{"compound": "cubic TiTaNbW", "space_group": "F4̄3m, cubic", "method": "DFT-r2SCAN", "n(W 5d) per atom summed over filled states": 5.0, "centre of gravity of the occupied W 5d states with respect to the Fermi energy [eV]": -1.93}
{"compound": "monoclinic RbSnP₂S₇", "space_group": "C2, monoclinic", "method": "r²SCAN+rVV10", "n(Rb 4p) per atom summed over filled states": 6.0, "DOS-weighted average of E − E_VBM over occupied Rb 4p states [eV]": -11.34, "n(Sn 5s) per atom summed over filled states": 1.6, "DOS-weighted average of E − E_VBM over occupied Sn 5s states [eV]": -6.56, "n(Sn 5p) per atom summed over filled states": 1.7, "n(P 3p) per atom summed over filled states": 2.8}